Calculated properties

r2SCAN predicts that Y₂CoGe₂ in C2/m, No. 12 has a mass density of 6.40 g/cm3, an energy relative to competing phases of 16 meV/atom, a cohesive energy of 4.92 eV/atom and a DOS at E_F of 0.54 per eV per atom. r2SCAN gives Ti₂Co₄CdSn in R3̄m, No. 166 a mass density of 8.39 g/cm3, an energy relative to competing phases of 83 meV/atom, a cohesive energy of 4.29 eV/atom and a DOS at E_F of 0.35 per eV per atom. r2SCAN+rVV10 predicts that CsKBiAs in P212121 has a mass density of 4.79 g/cm3, an energy relative to competing phases of 34 meV/atom and a cohesive energy of 2.36 eV/atom. PBE gives MnAlSi in Fdd2, No. 43 a mass density of 4.97 g/cm3, an energy relative to competing phases of 31 meV/atom and a cohesive energy of 4.32 eV/atom.